Simulation summary

Calculations on a neutral O-site vacancy (site 3 of 3) in BaSn$_{2}$O$_{3}$ in Pca2$_{1}$ (24-atom host supercell, chemical potentials taken from the elemental phases) with MACE-MPA-0 (machine-learned potential) yield a defect formation enthalpy ΔH$_{f}$ of 4.44 eV.